gas-phase I⁺ formation via e⁻ + PdI → Pd + I⁺ + 2e⁻
functional: r2SCAN-D4//ωB97X-D3(BJ)
remark: not checked against measurements; includes a large, rough spin-orbit shift
0 K thermochemical limit for the reaction: 12.80 eV

bare Cu(111) surface, ordered monolayer of the phosphonic acid C10H6F17O3P (R-PO(OH)2 → RPO3H* + ½ H2, R = 1H,1H,2H,2H-perfluorodecyl), Γ = 3.64 molecules nm⁻², 2/cell
functional: r2SCAN+rVV10 on rev-vdW-DF2 geometries
remark: this kind of calculation missed its lab check; such changes were mostly too negative
work function shift ΔΦ on coating: 0.45 eV

polar orthorhombic (Pca21) ZrO2 with Er on 6.25% of the cation sites and compensating vacancies on 1.56% of the O sites, biaxially strained (-2%) (001) film, one Zr30Er2O63 special quasi-random supercell, monodomain state, direction 1 the long axis and direction 3 the polar axis, with P measured from fluorite
functional: DFT (LDA)
remark: not checked against measurements
stiffness tensor element c11: 428 GPa
stiffness tensor element c22: 388 GPa
stiffness tensor element c33: 410 GPa
stiffness tensor element c23: 152 GPa
stiffness tensor element c13: 153 GPa
stiffness tensor element c12: 211 GPa

4H-SiC, Mn_Si center, 4H polytype, charge 0, spin 3/2, on the hexagonal site of Si, about C3v symmetry, nucleus: C with 3 Si at 1.87 to 1.89 Å and 1 Mn at 1.97 Å, 1.97 Å from the atom with the most spin, mean of 3 alike
functional: r2SCAN on HSE06 geometries
remark: may be spin-contaminated; in a test radical the isotropic part was over 25% off the all-electron value
isotropic ¹³C hyperfine coupling constant: -15.9 MHz
dipolar part of the ¹³C hyperfine interaction, (A∥ − A_iso)/2: -2.93 MHz

sphalerite ZnTe, Y_Zn center
functional: DFT-HSE06
remark: the carriers may be the host's own; spin-orbit coupling matters here, and is left out; this method missed its lab check
(+/−) level relative to the valence band maximum: 2.13 eV
(+/−) level's depth below the conduction band minimum: 0.20 eV

clean (001) surface of C54-type TiSi2, reaction SiMe3(NMe2) → SiMe3* + NMe2* (with further changes of bonds; SiMe3(NMe2) = (dimethylamino)trimethylsilane), 1.57 nm² surface unit cell
functional: optB88-vdW//r2SCAN+rVV10
remark: not checked against measurements; other bonds change too; the slab has a lower form
reaction energy before product desorption, relative to the separated reactants, with the surface annealed: -1.32 eV

HF adsorbed on Ru(0001), with a quarter layer of O in hcp hollows (2×2), coverage 0.99 per nm², intact
functional: r2SCAN+rVV10
shortest F_ads–Ru_surf bond distance: 2.40 Å
min. d(H···O), H-bond with the adsorbed molecule's F-H as the donor: 1.83 Å
largest Δd(F-H) on adsorption: 0.030 Å

fluorine atom replacing sulfur in a free-standing 1T-PtS2 monolayer
functional: rev-vdW-DF2
remark: not checked against measurements
zero-charge formation energy from gaseous F2 and α-S: -0.66 eV

amorphous Ga2O3, Ga atom (bonded to 4 O and 1 H; to 5 O without the defect; 1.92 Å from the defect) at an O vacancy holding two H (charge +2; as one H on metal and a hydroxyl; the missing O was bonded to 4 Ga; nearest metals Ga at 1.8 Å, Ga at 2.1 Å, Ga at 2.2 Å, Ga at 2.4 Å and Ga at 3.3 Å)
functional: LAK on r2SCAN geometries
remark: such values missed their lab check; a learned potential made the glass
C_Q(⁷¹Ga): 15.9 MHz

cyclo[CH(SiCl3)CHCHCHCH] adsorbate on CsCl-type RuSi(110), Ru/Si-terminated
functional: r2SCAN+rVV10//rev-vdW-DF2
remark: the same calculation in rev-vdW-DF2 missed its lab check on binding energies
Gibbs free energy change on adsorption (harmonic) at 200 °C and 10 Pa: -0.04 eV
Gibbs free energy change on adsorption (harmonic) at 300 °C and 10 Pa: 0.26 eV
Gibbs free energy change on adsorption (harmonic) at 400 °C and 10 Pa: 0.56 eV

zinc-blende GaP (F-43m), O on P's site next to interstitial H, in its lowest form at each charge
functional: DD-r2SCAN
remark: not checked against measurements
V_rel (q = 0): -7.5 Å³
dE_f/dε for biaxial strain in the (001) plane, tension positive, q = 0: 49 meV/%
strain derivative of the defect formation energy for uniaxial stress along [110] (tensile strain positive), charge state 0, minimum over defect orientations: -44 meV/%
maximum ∂E_form/∂ε over orientations, uniaxial tension along [110] with lateral relaxation, charge state 0: 92 meV/%

bare W(110) surface, ordered monolayer of the sulfonic acid C8H18O3S (R-SO3H → RSO3* + ½ H2, R = octyl), Γ = 4.72 molecules nm⁻², 1/cell
functional: optB88-vdW on rev-vdW-DF2 geometries
remark: not checked against measurements; noisy by about 0.05 eV
work function Φ of the uncoated substrate: 5.07 eV

monoclinic HfO2 (P21/c, #14), Si_Hf center, energetically preferred configuration in each charge state
functional: DFT-r2SCAN
remark: not checked against measurements
relaxation volume in charge state +1 with the Fermi level at the valence band maximum: -4.5 Å³
ΔV_rel (q = +1, EF = EC): -3.7 Å³

gas-phase reaction Al(CH3CH(CH3)O)(CH3)2 + SiH3NHSiH3 → Al(N(SiH3)2)(CH3)2 + CH3CH(CH3)OH, second reactant: a molecular model of an imide bridge; surface modeled: silicon nitride
functional: CCSD(T)//ωB97X-D3(BJ)
remark: not checked against measurements
enthalpy change from reactants to products at 298 K: 30.9 kJ/mol

wurtzite AlN (P63mc, #186), Au_Al center, q = +1, 3 unpaired spins
functional: DFT-r2SCAN
Au self-force constant along the softest principal axis: 9.9 eV/Å²
middle eigenvalue of the on-site force-constant matrix of Au: 9.9 eV/Å²
on-site IFC of Au (stiffest axis): 10.1 eV/Å²

NH2N* → NH2* + N* on Rh(111)
functional: r2SCAN+rVV10//rev-vdW-DF2
remark: the same calculation in rev-vdW-DF2 missed its lab check; the slab's lower magnetic state isn't used
activation energy from the adsorbed reactant: 0.82 eV

ferroelectric Pca2_1 Hf0.5Zr0.5O2(111) film sandwiched between Ru(0001) electrodes under short-circuit conditions, 6 cation planes thick, ordered alloy, hcp Ru strained to fit the film, abrupt single-domain model, polarization counted from cubic fluorite, with 1/4 O removed for each outermost cation at its top interface
functional: LDA on r2SCAN+rVV10 geometries
remark: not checked against measurements
up-minus-down polarization difference in n-type SBH, averaged over both electrodes: -0.01 eV
excess energy of the P↑ state over the P↓ state: 0.11 J/m2

Si dangling orbital (•Si≡Ge2O) in the near-interface region of HfO2/SiO2 on (001)-oriented Si0.75Ge0.25 strained to the Si lattice, 0.4 Å into the Si0.75Ge0.25 from interface 4, the lower (001) face of Si0.75Ge0.25 against SiO2, total charge 0, reaction: Si-H → bare Si + H on a nearby anion
functional: HISS + transition-state theory with a kT/h prefactor
remark: one path at one site in one model; the same calculation in HSE06 missed its lab check
decadic logarithm of the forward rate constant in 1/s, corrected for zero-point energy, at 125 °C: -23.4
decadic logarithm of the forward rate constant in 1/s, corrected for zero-point energy, at 400 °C: -8.3

amorphous SiO2 with 4.1 OH groups per square nanometer, reaction O-SiH2(NHtBu)* + H2O → O-SiH2(OH)* + tBuNH2 (co-reactant's ligand exchange; following O-H* + SiH2(NHtBu)2 → O-SiH2(NHtBu)* + tBuNH2; the grafted Si is bonded to one O of the surface), surface cell area 1.45 nm²
functional: ωB97M-V//r2SCAN+rVV10
remark: not checked against measurements; one patch of a glass that a learned potential made
adsorption energy before reaction (negative if bound): -0.43 eV
net reaction energy including product desorption, from separated reactants to separated products: -0.20 eV

gaseous RhO2, name: rhodium dioxide
functional: binary-encounter-Bethe (BEB) theory on Hartree-Fock orbitals with an ωB97M-V threshold
remark: not checked against measurements; its ionization threshold is unsure; Hartree-Fock's electronic state may differ from DFT's
maximum total electron ionization cross section σ_max: 6.86 Å²
electron energy at which the ionization cross section peaks: 98 eV

c-Si, Pt_Si center, μ_tot(q = +1) = 1 μB, μ_tot(q = 0) = 0 μB
functional: DFT-r2SCAN
remark: the spin is unsure; this method missed its lab check
(+/0) level relative to the valence band maximum: 0.21 eV
(+/0) level's depth below the conduction band minimum: 0.56 eV
lab value: Si (Fd-3m): defect level above the valence band = 0.32 eV (for Pt, donor, deep), defect level below the conduction band = 0.85 eV (for Pt, donor, substitutional)

HfO2 (Pca2₁) doped with Ti at 18.8% of the cation sublattice, fully relaxed Hf26Ti6O64 supercell, one special quasi-random structure
functional: DFT (LDA)
remark: not checked against measurements; uncertain, as one strain is very soft
Hill average of the bulk modulus, KH: 215 GPa
isotropic aggregate shear modulus, (GV + GR)/2: 113 GPa

amorphous In-Ga mixed oxide with a molar In-to-Ga ratio of 3:1, O atom (bonded to 4 In; 3.48 Å from the defect) at an O vacancy (charge +2; the missing O was bonded to 2 In and 2 Ga; nearest metals In at 2.2 Å, Ga at 2.4 Å, In at 2.5 Å, Ga at 2.6 Å and Ga at 3.4 Å)
functional: DFT-r2SCAN
remark: such values missed their lab check; a learned potential made the glass; includes a lasting rearrangement of the glass
C_Q (e²qQ/h) of ¹⁷O: -1.85 MHz
EFG asymmetry parameter η: 0.78

wurtzite-structure Al0.67Sc0.33N with 12.5% of its cation sites occupied by Lu, fully relaxed Al26Sc16Lu6N48 supercell, one special quasi-random structure
functional: DFT-HSE06
static k value perpendicular to the c-axis at fixed strain: 9.77
static dielectric constant along c at fixed strain: 14.64